tetragonal Rb₃AsCl₇ (P4/mbm); r2SCAN+rVV10; nearest-neighbour As–Cl distance: 2.36 angstrom; nearest-neighbour Rb–Cl distance: 3.28 angstrom
cubic Tl₂AgAlF₆ (Fm3̄m); DFT-r2SCAN; nearest-neighbour Al–F distance: 1.81 angstrom; nearest-neighbour Ag–F distance: 2.43 angstrom; nearest-neighbour Tl–F distance: 3.02 angstrom
orthorhombic Ba₂AuS₃ (Immm); r2SCAN+rVV10; nearest-neighbour Au–S distance: 2.41 angstrom; nearest-neighbour Ba–S distance: 3.10 angstrom
triclinic C₂₂H₃₄Co₂N₂O₂₀ (P1̄); r2SCAN+rVV10; nearest-neighbour H–O distance: 0.97 angstrom; nearest-neighbour N–H distance: 1.04 angstrom; nearest-neighbour H–C distance: 1.08 angstrom; nearest-neighbour C–O distance: 1.26 angstrom; shortest C–C distance: 1.39 angstrom; nearest-neighbour Co–O distance: 2.03 angstrom
tetragonal TiMn₂Co₅ (I4/mmm); DFT-r2SCAN; shortest Co–Co distance: 2.48 angstrom; nearest-neighbour Ti–Co distance: 2.48 angstrom; nearest-neighbour Mn–Co distance: 2.50 angstrom
rhombohedral Ti₄InC₂ (R3̄m); DFT-r2SCAN; nearest-neighbour Ti–C distance: 2.10 angstrom; nearest-neighbour Ti–In distance: 3.03 angstrom
monoclinic Na₂Ag(CO₃)₂ (P2₁/c); DFT-r2SCAN; nearest-neighbour C–O distance: 1.26 angstrom; nearest-neighbour Ag–O distance: 2.12 angstrom; nearest-neighbour Na–O distance: 2.36 angstrom
orthorhombic GaSbS₃ (Pnma); r2SCAN+rVV10; nearest-neighbour Ga–S distance: 2.22 angstrom; nearest-neighbour Sb–S distance: 2.44 angstrom
MgInTiS4 (Imma); DFT-r2SCAN; nearest-neighbour Mg–S distance: 2.44 angstrom; nearest-neighbour Ti–S distance: 2.51 angstrom; nearest-neighbour In–S distance: 2.60 angstrom
monoclinic Ba₄IrSI₂ (P2/m); r2SCAN+rVV10; nearest-neighbour Ba–Ir distance: 2.94 angstrom; nearest-neighbour Ba–S distance: 3.13 angstrom; nearest-neighbour Ba–I distance: 3.57 angstrom
orthorhombic CsOsWO₆ (Imma); DFT-r2SCAN; nearest-neighbour Os–O distance: 1.90 angstrom; nearest-neighbour W–O distance: 1.90 angstrom; nearest-neighbour Cs–O distance: 3.21 angstrom
orthorhombic CaCo₂Ga₃ (Cmcm); DFT-r2SCAN; nearest-neighbour Co–Ga distance: 2.40 angstrom; nearest-neighbour Ca–Ga distance: 3.15 angstrom
Y2Ir3Zn (R-3m); DFT-r2SCAN; nearest-neighbour Ir–Zn distance: 2.58 angstrom; nearest-neighbour Y–Ir distance: 2.98 angstrom
orthorhombic SrYAgSe₃ (Pnma); r2SCAN+rVV10; nearest-neighbour Ag–Se distance: 2.59 angstrom; nearest-neighbour Y–Se distance: 2.90 angstrom; nearest-neighbour Sr–Se distance: 3.08 angstrom
SrCd(OH)2Cl2 (P3m1); r2SCAN+rVV10; nearest-neighbour O–H distance: 0.97 angstrom; nearest-neighbour Cd–O distance: 2.33 angstrom; nearest-neighbour Sr–O distance: 2.40 angstrom; nearest-neighbour H–Cl distance: 2.68 angstrom
Li3YBi2S6 (C2/m); DFT-r2SCAN; nearest-neighbour Li–S distance: 2.71 angstrom; nearest-neighbour Y–S distance: 2.75 angstrom; nearest-neighbour Bi–S distance: 2.80 angstrom
YIr4Sn6 (I-42m); DFT-r2SCAN; nearest-neighbour Ir–Sn distance: 2.60 angstrom; nearest-neighbour Y–Ir distance: 3.16 angstrom
monoclinic SiH₂Br₆ (C2/c); r2SCAN+rVV10; nearest-neighbour H–Br distance: 1.46 angstrom; nearest-neighbour Si–Br distance: 2.20 angstrom
tetragonal BaIrIn₃ (I4mm); DFT-r2SCAN; nearest-neighbour Ir–In distance: 2.62 angstrom; nearest-neighbour Ba–In distance: 3.59 angstrom
monoclinic CsNa(NO₃)₂ (C2/c); DFT-r2SCAN; nearest-neighbour N–O distance: 1.25 angstrom; nearest-neighbour Na–O distance: 2.35 angstrom; nearest-neighbour Cs–O distance: 3.07 angstrom
Y3Zn2Al4 (C2/m); DFT-r2SCAN; nearest-neighbour Zn–Al distance: 2.56 angstrom; nearest-neighbour Y–Al distance: 3.08 angstrom
tetragonal Ti₂Co₃In (P4/mmm); DFT-r2SCAN; nearest-neighbour Ti–Co distance: 2.51 angstrom; nearest-neighbour Co–In distance: 2.78 angstrom
tetragonal Mg₅AgZn₄ (P4/mmm); DFT-r2SCAN; nearest-neighbour Mg–Zn distance: 2.82 angstrom; nearest-neighbour Mg–Ag distance: 2.85 angstrom
orthorhombic CaBi₂IrO₈ (Cmmm); DFT-r2SCAN; nearest-neighbour Ir–O distance: 1.94 angstrom; nearest-neighbour Bi–O distance: 2.14 angstrom; nearest-neighbour Ca–O distance: 2.23 angstrom